Computed values

At the r2SCAN level, HfMoSn$_{4}$ (I4/mcm) shows an elastic shear modulus of 64 GPa and a Young's modulus (Y) of 161 GPa.
According to r2SCAN, antiperovskite Lu3AlC (Pm-3m) has an elastic shear modulus of 81.9 GPa and a Young's modulus (Y) of 191 GPa.
According to r²SCAN+U, 2H-CuCrO$_{2}$ has an elastic shear modulus of 61.2 GPa and a Young's modulus (Y) of 164 GPa.
According to r2SCAN, HfCoInAl$_{4}$ (P4/mmm) has an elastic shear modulus of 71 GPa and a Young's modulus (Y) of 178 GPa.
At the r2SCAN level, AlTaO$_{4}$ (C2/m) shows an elastic shear modulus of 88 GPa and a Young's modulus (Y) of 230 GPa.
According to r2SCAN, NbAs (I4$_{1}$md) has an elastic shear modulus of 97 GPa and a Young's modulus (Y) of 245 GPa.
At the r2SCAN level, LuMgAg (P$\bar{6}$2m) shows an elastic shear modulus of 18 GPa and a Young's modulus (Y) of 50 GPa.
According to r²SCAN+rVV10, Si4BiAs5 (Cm) has an elastic shear modulus of 20 GPa and a Young's modulus (Y) of 50 GPa.
According to r2SCAN, Mg2InGaO5 (P63mc) has an elastic shear modulus of 61 GPa and a Young's modulus (Y) of 162 GPa.
At the r2SCAN level, Th$_{3}$Ni$_{2}$CuIn$_{3}$ (P$\bar{6}$2m) shows an elastic shear modulus of 45 GPa and a Young's modulus (Y) of 117 GPa.
According to r2SCAN, TiCuSiP (P4/nmm) has an elastic shear modulus of 91 GPa and a Young's modulus (Y) of 226 GPa.
At the PBE level, Mn$_{2}$B (I4/mcm) (spin polarisation off) shows an elastic shear modulus of 178 GPa and a Young's modulus (Y) of 451 GPa.
According to r2SCAN, ScIn$_{3}$ (I4/mmm) has an elastic shear modulus of 36 GPa and a Young's modulus (Y) of 91 GPa.
At the r2SCAN level, LuCoB$_{4}$ (Cmmm) shows an elastic shear modulus of 188 GPa and a Young's modulus (Y) of 441 GPa.
At the r²SCAN+rVV10 level, KAuO$_{2}$ (Immm) shows an elastic shear modulus of 16 GPa and a Young's modulus (Y) of 43 GPa.
At the r²SCAN+rVV10 level, Cu$_{2}$GeTe$_{3}$ (Imm2) shows an elastic shear modulus of 25 GPa and a Young's modulus (Y) of 66 GPa.
According to r2SCAN, Ta$_{2}$Re$_{2}$Ga (R$\bar{3}$m) has an elastic shear modulus of 112 GPa and a Young's modulus (Y) of 291 GPa.
According to r2SCAN, Ta$_{5}$NbCN$_{2}$ (Cm) has an elastic shear modulus of 136 GPa and a Young's modulus (Y) of 353 GPa.
According to r²SCAN+rVV10, TlNiCl3 (P63/mmc) has an elastic shear modulus of 21.6 GPa and a Young's modulus (Y) of 55 GPa.
At the r2SCAN level, Be2B6ON6 (R-3m) (no spin) shows an elastic shear modulus of 210 GPa and a Young's modulus (Y) of 515 GPa.
According to PBE, ScAg$_{4}$ (I4/m) has an elastic shear modulus of 36.6 GPa and a Young's modulus (Y) of 97 GPa.
At the PBE level, Mg3BN3 (P63/mmc) shows an elastic shear modulus of 39 GPa and a Young's modulus (Y) of 103 GPa.
At the r2SCAN level, delafossite CoPtO$_{2}$ shows an elastic shear modulus of 117.8 GPa and a Young's modulus (Y) of 308 GPa.
At the r2SCAN level, BaRuP (P4/nmm) shows an elastic shear modulus of 20 GPa and a Young's modulus (Y) of 51 GPa.
At the r²SCAN+rVV10 level, Li$_{2}$PbF$_{6}$ (R$\bar{3}$) shows an elastic shear modulus of 16 GPa and a Young's modulus (Y) of 41 GPa.
At the r²SCAN+U level, FeAl$_{3}$O$_{6}$ (R$\bar{3}$c) shows an elastic shear modulus of 138 GPa and a Young's modulus (Y) of 349 GPa.
According to r2SCAN, Li$_{6}$YBi$_{3}$ (P$\bar{3}$m1) has an elastic shear modulus of 27 GPa and a Young's modulus (Y) of 64 GPa.
At the r2SCAN level, LuCuGe (P6$_{3}$mc) (spin polarisation off) shows an elastic shear modulus of 69 GPa and a Young's modulus (Y) of 169 GPa.
At the r2SCAN level, NaTaWS4 (#51) shows an elastic shear modulus of 39.5 GPa and a Young's modulus (Y) of 98 GPa.
According to r2SCAN, ReAlGe (P4/nmm) has an elastic shear modulus of 161.8 GPa and a Young's modulus (Y) of 384 GPa.
According to r2SCAN, RuPdAl$_{2}$ (Fm$\bar{3}$m) has an elastic shear modulus of 96 GPa and a Young's modulus (Y) of 247 GPa.
At the r2SCAN level, YRu2B2 (Fddd) shows an elastic shear modulus of 59 GPa and a Young's modulus (Y) of 161 GPa.